Task: estimate the self-consistent phonons (a learned potential corrected by r²SCAN+rVV10, on DFT's structure as the potential relaxed it when warm) result for rhombohedral HgSnF₆ (space group R3̄, rhombohedral) (temperature: 300).
Answer: static frequency of the softest supercell mode at 300 K from SCPH with an r2SCAN-corrected MLIP 19 1/cm, SCPH static frequency of the lowest cell-doubling phonon at 300 K with an r2SCAN-corrected MLIP 23 1/cm, lowest static optical phonon frequency at Γ (SCPH, r²SCAN-corrected potential, 300 K) 83 1/cm, static frequency of the lowest zone-center optical phonon, if polar, at 300 K (SCPH, r2SCAN-corrected potential) 83 1/cm, anharmonicity measure σ including zero-point motion at 300 K from SCPH with an r2SCAN-corrected potential 0.30 and equilibrium volume at 300 K (SCPH, r2SCAN-corrected MLIP) 14.74 Å³/atom